Sn2MgO4 (space group C2/m) by DFT-r2SCAN (remark: doubtful: it includes the strain energy of another functional's geometry) => formation energy from the elements -1.9 eV atom⁻¹
Cu5CdO6 (space group P3m1), at 8 GPa by DFT-PBE => lattice parameter a 3.148 Å, unit cell dimension c 16.39 Å, volumetric mass density 6.210 g/cm^3, average distance from each atom to its closest neighbor 1.933 Å, Cu-site bond length averaged over the 4 nearest neighbours 1.938 Å
InGa3O6 (space group Cm), +4.5% biaxial strain in the (001) plane by PBE+D3(BJ) => strain energy 37.70 meV atom⁻¹, ⟨σ∥⟩ (tension positive) 10.85 GPa
AlGaN2 (space group Cm), (001) in-plane biaxial strain of +1.2% by DFT-PBE => maximum first-shell N–neighbour separation r_max 1.991 Å, out-of-plane strain normal to (001) -0.828 %